Simulation summary

3C-silicon carbide in F-43m, cubic, iron substituting for silicon, q = -1, 2S = 5, no scattering by free electrons or holes
functional: r²SCAN + T-matrix and Boltzmann transport
remark: this method missed its lab check on dopants that give free carriers; the defect's scattering is probably a little low; leaves out scattering by the defect's spin or reorientation; may not be converged in the phonon mesh
threshold defect concentration (lowering the lattice thermal conductivity at 300 K by 10%): 5.2e+18 cm⁻³
threshold defect concentration (lowering the lattice thermal conductivity at 300 K by 50%): 1.2e+20 cm⁻³

gas-phase dissociative ionization e⁻ + RuCpMe → RuMe + Cp⁺ + 2 e⁻
functional: CCSD(T)//ωB97X-D3(BJ)
remark: not checked against measurements; some of this molecule's thresholds have a large triples correction
thermochemical threshold energy at 0 K: 12.64 eV